Computed values

Ba2 Bi2 Sn1 (100) [P4/mbm], film 21.0 angstroms in thickness / HSE06 hybrid DFT / theoretical energy gap: 0.00 eV
Al4 As1 Bi1 P1 Sb1 [Pm] / PET-OMAD-S (machine-learned potential) / V/N: 25.7 A^3/atom
open-framework Si (Si24), substitutional Se impurity (Se_Si) (site 1 of 3), 1/36 substitution / r2SCAN meta-GGA (remark: doubtful) / net spin magnetisation per cell: 0.223 μ_B / maximum site-projected spin moment: 0.025 μ_B
O4 Sn1 Zr1 [I4_1md] / rigid-ion Morse (force field) / V/N: 12.4 A^3/atom
Cd1 Mg2 O7 Zn4 [R3m], neutral Zn vacancy defect (Vac_Zn) (site 1 of 4), 42-atom supercell, referenced to the pure elements / PET-OMat-S (machine-learned potential) / formation enthalpy: 5.48 eV
Ba2MnAs2O8 [P-1], Sn substituting for As, 1 in 4 / DFT (PBEsol) (remark: doubtful) / theoretical largest spacing between adjacent energy levels near the Fermi level: 0.553 eV
Cd2 Mg1 S7 Zn4 [Cm], neutral Zn-on-Cd antisite (Zn_Cd) (site 2 of 2), 28-atom supercell, referenced to the pure elements / r2SCAN+D3(BJ) / formation enthalpy: -0.31 eV
As3 Ge1 La2 Pd4 [P-4m2] / DFT (PBEsol) / electronic density of states near the Fermi level (within about 0.4 eV): 0.426 states/eV per atom
1T-NbS2 [P-3m1] / rVV10 / V/N: 19.9 A^3/atom
C4 Si1 Ta2 Zr4 [C2/m] / AM05 / electronic density of states near the Fermi level (within about 0.4 eV): 0.332 states/eV per atom
Fe3 O12 Ru1 Sr4 [P4/mmm], neutral Sr vacancy defect (Vac_Sr), 40-atom simulation cell / HSE06 hybrid DFT (remark: doubtful: the cells may be in different spin or electronic states, so their differences needn't come from the stated change) / electronic density of states near the Fermi level (within about 0.4 eV): 0.149 states/eV per atom / DOS spin polarization near EF: 67.03 % / net spin magnetisation per cell: 30 μ_B / maximum site-projected spin moment: 3.768 μ_B
ZrTi2VN4 [R-3m], (11-20) surface, 6.0 Å film / r2SCAN meta-GGA / surface energy: 2.60 J/m2
Al2 Nb1 Rh1 Ru2 (110) [P4mm], film 6.5 angstroms in thickness / r2SCAN meta-GGA / surface energy: 2.24 J/m2
SrCaCu2As2 [P-3m1], Te substituting for As, 1 in 8 / r2SCAN+D3(BJ)-ATM / substitutional energy: 0.67 eV
Co7 La2 Pt1 Si2 [C2/m] / DFT (PBEsol) / reflectance at 589 nm: 63.01 % / index of refraction at 589 nm: 2.913 / extinction coefficient k at 589 nm: 4.024 / index of refraction at 193 nm: 1.587 / extinction coefficient k at 193 nm: 1.829
Hf3 O4 Zr5 [Imm2] / r2SCAN+D3(BJ)-ATM / electronic density of states near the Fermi level (within about 0.4 eV): 0.476 states/eV per atom / excess enthalpy over a mechanical mixture of P42/mnm Zr2O and P42/mnm Hf2O: 0.258 meV/atom
Al2 Ga2 N3 P1 [Cmm2] / PBE0 / theoretical largest spacing between adjacent energy levels near the Fermi level: 1.501 eV / theoretical ε(lowest unoccupied) − ε(highest occupied): 1.501 eV
Pt3 S1 Se4 Te1 [P3m1] / r2SCAN+D3(BJ) / electronic density of states near the Fermi level (within about 0.4 eV): 0.227 states/eV per atom
Si9 Sn7 [Pmm2], Bi incorporated on the Sn sublattice (Bi_Sn) (site 6 of 7), 1/14 substitution / DFT (PBEsol) / substitutional energy: 0.89 eV
Au1 Se5 Y6 (010) [C2/m], film 12.1 angstroms in thickness / PET-MAD-S 1.6 (machine-learned potential) / surface energy: 0.82 J/m2
U1 V2 [Fd-3m], neutral U vacancy defect (Va_U), 24-atom simulation cell / PBEsol+SOC (remark: doubtful: the average over energy may be far from the value at the Fermi level itself, and can even change the other way) / electronic density of states near the Fermi level (within about 0.4 eV): 1.948 states/eV per atom
As1 Hg1 Sb1 Sn3 (100) [P2_1/m], film 8.7 angstroms in thickness / BLYP (remark: doubtful) / vacuum work function: 3.87 eV
Co1 Ga3 Zr2 (10-10) [P6_3/mmc], film 9.0 angstroms in thickness / DFT (PBEsol) / theoretical energy gap: 0.00 eV
Hf1 O6 Si1 Sn2 [R3] / HSEsol / theoretical energy gap: 2.79 eV
Ta6Ru5Rh, (100) film, about 12 Å thick ({110} on the underlying tetragonal axes), with Co for the outermost Ru / r2SCAN meta-GGA / vacuum work function: 4.21 eV
InAlS3 [P63/mmc], neutral In interstitial, 30-atom cell / r2SCAN meta-GGA / theoretical largest spacing between adjacent energy levels near the Fermi level: 0.613 eV / theoretical ε(lowest unoccupied) − ε(highest occupied): 0.000 eV
Ba2 Pd2 S1 Se3 [Pm] / DFT (PBEsol) / E_form: -1.20 eV atom⁻¹
Ga1 Mn1 Ni1 Rh1 (110) [F-43m], film 4.2 angstroms in thickness / HSE03 / electronic density of states near the Fermi level (within about 0.2 eV): 0.361 states/eV per atom / DOS spin polarization near EF: 8.45 % / maximum site-projected spin moment: 4.353 μ_B
Co2 Cu1 Nb1 Ti1 [Pmc2_1] / DFT-LDA (remark: doubtful: the cell and its end members may not have kept one structure) / excess enthalpy over a mechanical mixture of P4/mbm Ti2Co2Cu and P4/mbm Nb2Co2Cu: 5.843 meV/atom
TiPd2Au4 [C2/m], W substituting for Ti, 1 in 4 / optB88-vdW / electronic density of states near the Fermi level (within about 0.4 eV): 0.468 states/eV per atom
Mn8 Ta3 Ti1 [P3m1], neutral Mn vacancy defect (Vac_Mn) (site 4 of 4), 36-atom supercell, referenced to the pure elements / DFT (PBEsol) / formation enthalpy: 2.57 eV
Li2 S4 Si1 Zn1 (100) [I-4], film 11.1 angstroms in thickness / r2SCAN meta-GGA / E_vac − E_VBM: 6.56 eV